Calculated properties

W2Mo5C7 (P-6m2) / GGA-PBEsol / DOS within ~0.4 eV of E$_F$ 0.212 states/eV per atom